Calculated properties

Q: What does rev-vdW-DF2 give for Re substituting for Ta (7-fold site) in Ta3B4 in Immm (1 in 15) (remark: doubtful: it includes the strain energy of another functional's geometry)?
A: The ΔE$_{sub}$ is 1.56 eV.

Task: estimate the r2SCAN meta-GGA result for the point defect Va$_\text{Si}^{0}$ (8-fold site) in BaPd$_{6}$Si$_{4}$ in P$\bar{6}$m2 (33-atom cell, chemical potentials of the pure elements).
Answer: defect formation energy 0.95 eV

Task: estimate the HSE06+D3(BJ) result for the point defect Te$_\text{Se}$ (site 2 of 3) in HfPt$_{2}$S$_{3}$Se$_{3}$ in P3m1 (substitution level 1/12) (remark: doubtful: it includes the strain energy of another functional's geometry).
Answer: ΔE$_{sub}$ 1.02 eV

Task: estimate the r2SCAN meta-GGA result for the point defect Ag$_\text{Pd}$ (site 2 of 5) in HfPd$_{12}$In$_{3}$ in P4/mmm (substitution level 1/24).
Answer: DOS near E$_{F}$ (about ±0.4 eV) 0.525 states/eV per atom

Q: What does r2SCAN meta-GGA give for the (100) surface of Pd5Cu2Sb in I4/mmm (8.1 Å film)?
A: The DOS near E$_{F}$ (about ±0.2 eV) is 0.460 states/eV per atom.

Task: estimate the HSE06 hybrid DFT result for the (110) facet of Ca$_{2}$Cr$_{3}$O$_{8}$ in C2/m (15.3 Å thick) (remark: doubtful: the cells may be in different spin or electronic states, so their differences needn't come from the stated change).
Answer: valence band maximum below the vacuum level 5.47 eV

Task: estimate the r2SCAN meta-GGA result for Mg2InN in R-3m (remark: doubtful).
Answer: average electron speed at the Fermi level 5.768 10⁵ m/s

Q: What does r²SCAN+D3(BJ)-ATM give for a two-dimensional (2D) nanosheet of Pt$_{4}$S$_{2}$Se$_{3}$Te$_{3}$ (remark: doubtful)?
A: The valence band maximum below the vacuum level is 4.46 eV.

Task: estimate the DFT (PBEsol) result for Ag substituting for Ir (site 2 of 2) in V3MnIr4 in Cmmm (1 in 16) (remark: doubtful).
Answer: DOS near E$_{F}$ (about ±0.4 eV) 0.918 states/eV per atom, electron spin polarization in an energy window around E$_{F}$ 0.48 %, total spin magnetic moment of the cell 2.035 μ_B and max. atomic spin moment m$_{s}$ 1.949 μ_B

Q: What does optPBE-vdW give for Sn$_{2}$GeTe$_{4}$ in C2/m?
A: The formation energy from the elements is -0.14 eV per atom.

Q: What does r2SCAN meta-GGA give for Ca3Pd2Au7 in C2/m?
A: The unit-cell edge length a is 9.588 Å, the b-axis length is 5.535 Å and the unit-cell edge length c is 9.722 Å.

Task: estimate the DFT (PBEsol) result for HfPt3Pd4 in C2/m (remark: doubtful: it relaxed to a cell whose proportions differ from the given one's by over 8%).
Answer: DOS near E$_{F}$ (about ±0.4 eV) 0.848 states/eV per atom